Simulation summary

* CsCl-type rhodium aluminide (110), 8.5 Å thick layer: GGA-PBE surface energy σ 1.8 J/m²
* Hf4PtCd (C2/m), (100) surface, 17.3 Å film: GGA-PBE surface energy σ 2.5 J/m²
* In2PAs (001) (P213, no. 198), 11.1 Å thick layer: GGA-PBE surface energy σ 0.4 J/m²
* orthorhombic magnesium silicon nitride (010) (Pna21, no. 33), 6.5 Å thick layer: DFT-LDA (remark: doubtful: it includes the strain energy of another functional's geometry) surface energy σ 2.3 J/m²
* HfTiC2 (R-3m), (11-20) surface, 8.0 Å film: MACE-MPA-0 (machine-learned potential) surface energy σ 3.3 J/m²
* w-indium mononitride (11-20), 9.0 Å thick layer: GGA-PBE surface energy σ 1.3 J/m²
* TeSe (001) (P4/mmm, no. 123), 9.4 Å thick layer: PBE+D4 surface energy σ 0.4 J/m²
* HfTiO4 (hafnium titanate) (P21212, no. 18), (010) surface, 7.6 Å thick layer: GGA-PBE (remark: doubtful: it includes the strain energy of another functional's geometry) surface energy σ 1.2 J/m²
* IrPt4 (001) (I4/m, no. 87), 5.9 Å thick layer: GGA-PBEsol (remark: doubtful: it includes the strain energy of another functional's geometry) surface energy σ 2.4 J/m²
* CrS2 (chromium disulfide) (I-42d, no. 122), (110) surface, 9.0 Å thick layer: DFT-LDA (remark: doubtful: it includes the strain energy of another functional's geometry) surface energy σ 0.3 J/m²
* B20 CoSi (P213), (001) surface, 11.0 Å film: GGA-PBEsol surface energy σ 2.3 J/m²
* In5P4Sb (11-20) (R3m, no. 160), 6.4 Å thick layer: vdW-DF-cx (remark: doubtful: it includes the strain energy of another functional's geometry) surface energy σ 0.7 J/m²
* TiMoN2 (11-20) (P-6m2, no. 187), 7.1 Å thick layer: GGA-PBEsol surface energy σ 2.9 J/m²
* HfZrN (Cmmm), (010) surface, 11.5 Å film: PET-MAD-S 1.6 (machine-learned potential) surface energy σ 2.3 J/m²
* NbVO5 (100) (Pmn21, no. 31), 7.4 Å thick layer: SevenNet-l3i5 (machine-learned potential) surface energy σ 0.4 J/m²
* Fe3Co (010) (Cmmm, no. 65), 6.0 Å thick layer: GGA-PBEsol (remark: doubtful: it includes the strain energy of another functional's geometry) surface energy σ 3.3 J/m²
* Fe2As (diiron arsenide) (P4/nmm, no. 129), (100) surface, 3.6 Å thick layer: GGA-PBEsol surface energy σ 1.5 J/m²
* fcc lanthanum metal (001), 15.3 Å thick layer: GGA-PBE (remark: doubtful: it includes the strain energy of another functional's geometry) surface energy σ 0.7 J/m²
* AlCu (R-3m), (11-20) surface, 8.3 Å film: GGA-PBE surface energy σ 1.1 J/m²
* Mn2SiGe (001) (P21, no. 4), 4.6 Å thick layer: r2SCAN meta-GGA (remark: doubtful: it includes the strain energy of another functional's geometry) surface energy σ 1.2 J/m²
* PtNiGeSi (P21/m), (010) surface, 7.1 Å film: GGA-PBE surface energy σ 1.4 J/m²
* CoCu (11-20) (R-3m, no. 166), 5.0 Å thick layer: GGA-PBE surface energy σ 1.9 J/m²
* CdSnP2 (cadmium tin diphosphide) (R3m, no. 160), (11-20) surface, 6.2 Å thick layer: MACE-MPA-0 (machine-learned potential) surface energy σ 0.5 J/m²
* RhCo4 (010) (Immm, no. 71), 3.5 Å thick layer: GGA-PBEsol surface energy σ 2.7 J/m²
* zinc-blende indium monobismuthide (110), 19.4 Å thick layer: GGA-PBE surface energy σ 0.3 J/m²
* Ga3PAs2 (100) (Imm2, no. 44), 7.9 Å thick layer: GGA-PBE (remark: doubtful: it includes the strain energy of another functional's geometry) surface energy σ 0.6 J/m²
* AlB2-type zirconium boride (11-20) (P6/mmm, no. 191), 9.4 Å thick layer: SevenNet-l3i5 (machine-learned potential) surface energy σ 2.4 J/m²
* WC-type niobium(III) nitride (11-20), 10.3 Å thick layer: PET-OMAD-S (machine-learned potential) surface energy σ 2.8 J/m²
* CuBi (10-10) (P63/mmc, no. 194), 11.3 Å thick layer: CHGNet 0.3.0 (machine-learned potential) surface energy σ 0.4 J/m²
* Sc4CdPb (P-6m2), (11-20) surface, 10.0 Å film: GGA-PBEsol surface energy σ 1.2 J/m²
* EuS (Fm-3m), (110) surface, 12.1 Å film: GGA-PBEsol surface energy σ 1.1 J/m²
* PtAu (11-20) (P-6m2, no. 187), 9.7 Å thick layer: EAM (force field) surface energy σ 0.8 J/m²